gaseous Fe(hfac)2, from the crystal with space group C2/c, 4 formula units per primitive cell, an ordered model of a disordered crystal by r2SCAN on an unrelaxed geometry taken from a crystal -> E(S = 1) − E(S = 2) 121 kJ mol⁻¹, E(S = 0) − E(S = 2) 255 kJ mol⁻¹